First-principles data

crystal & space group & method & result \\
\hline
Bi2Sb2S3 (10-17) surface & R-3m & r2SCAN+rVV10 & surface energy 0.60 J/m² \\
Sc2Zn3 & Cmcm & DFT (r2SCAN) & shear modulus 51 GPa; Young's modulus 128 GPa \\
Ag2InGaS4 (101) surface & I-4 & DFT (r2SCAN) & surface energy 0.44 J/m² \\
Sr2MgGe2O7 melilite & - & an independent-particle absorption spectrum (r2SCAN, shifted to HSE06's gap) & theoretical height of the onset of absorption above the band gap 0.11 eV; birefringence at 589 nm 0.041; refractive index at 589 nm 1.70 \\